Simulation summary

With r²SCAN, we obtain for a (110)-oriented Be$_{2}$Ge$_{2}$As$_{3}$P surface [#5] (half a plane of As termination above Be and, on the other side, half a plane of As termination above Be, As and Ge) a γ$_{avg}$ of 1.11 J m⁻², an unoccupied surface-state depth (E$_{c}$ − E$_{ss}$) of 0.68 eV and an average of the principal surface stresses (mean of both faces, tension positive) of 2.6 N/m.
Calculations on the (100) surface of Zn2Fe3VO8 [C2/m] (ending in Zn over Fe2O4 and, on the other side, ending in FeVO4 over Zn) with r²SCAN+U yield a γ$_{avg}$ of 1.27 J m⁻² and an average of the principal surface stresses (mean of both faces, tension positive) of 0.3 N/m.
Calculations on the (001) surface of Ti3CuO [Cmcm] (ending in TiCu over Ti and, on the other side, ending in Ti over O) with r²SCAN yield a γ$_{avg}$ of 2.20 J m⁻² and an average of the principal surface stresses (mean of both faces, tension positive) of 2.9 N/m.
With r²SCAN+rVV10, we obtain for a (40$\bar{1}$)-oriented Bi$_{3}$Se$_{2}$S$_{2}$ surface [#12] (Bi termination above S and, on the other side, S termination above Bi) a γ$_{avg}$ of 0.27 J m⁻² and an average of the principal surface stresses (mean of both faces, tension positive) of 1.1 N/m.
Calculations on a (111)-oriented rock-salt YS surface (S termination above Y and, on the other side, Y termination above S) with r²SCAN yield a γ$_{avg}$ of 1.24 J m⁻² and an average of the principal surface stresses (mean of both faces, tension positive) of 0.2 N/m.
With r²SCAN, we obtain for a (001)-oriented Fe$_{2}$Rh$_{4}$ZnGa surface [#123] (2 Rh termination above FeGa and, on the other side, FeZn termination above 2 Rh) a γ$_{avg}$ of 2.51 J m⁻² and an average of the principal surface stresses (mean of both faces, tension positive) of 2.0 N/m.
With r²SCAN, we obtain for a (001)-oriented HfZrO$_{4}$ surface [#4] (O termination above O and Hf and, on the other side, O termination above O and Zr) a γ$_{avg}$ of 1.63 J m⁻², an offset of occupied surface levels above the VB edge of 0.39 eV, an unoccupied surface-state depth (E$_{c}$ − E$_{ss}$) of 0.35 eV and an average of the principal surface stresses (mean of both faces, tension positive) of 1.8 N/m.
With r²SCAN, we obtain for a (101)-oriented CuIrSiS$_{4}$ surface [#74] (Si termination above Cu and, on the other side, Cu termination above 3 S) a γ$_{avg}$ of 0.87 J m⁻² and an average of the principal surface stresses (mean of both faces, tension positive) of -0.2 N/m.
Calculations on a (10$\bar{1}$)-oriented Zr$_{4}$CO surface [#10] (Zr termination above C and, on the other side, Zr termination above O) with r²SCAN yield a γ$_{avg}$ of 1.84 J m⁻² and an average of the principal surface stresses (mean of both faces, tension positive) of 1.8 N/m.
With r²SCAN, we obtain for a (112)-oriented Cu$_{5}$Sn$_{2}$S$_{7}$ surface [#5] (5 S termination above 2 S and, on the other side, Cu$_{5}$Sn termination above Sn) a γ$_{avg}$ of 0.46 J m⁻² and an average of the principal surface stresses (mean of both faces, tension positive) of 0.5 N/m.
With r²SCAN, we obtain for the (110) surface of Dy2Au2In [P4/mbm] (ending in 2 In over Dy and, on the other side, ending in Dy over Au) a γ$_{avg}$ of 1.29 J m⁻² and an average of the principal surface stresses (mean of both faces, tension positive) of 0.8 N/m.
With r²SCAN, we obtain for the (100) surface of SrIrIn6 [Pmma] (ending in half a plane of In over In) a γ$_{avg}$ of 0.80 J m⁻² and an average of the principal surface stresses (mean of both faces, tension positive) of 0.4 N/m.